{"compound": "Ba2HfZrSb4", "space_group": "P2/m", "method": "DFT-r2SCAN", "average distance from the Ba site to its 6 nearest neighbors [Å]": 3.452}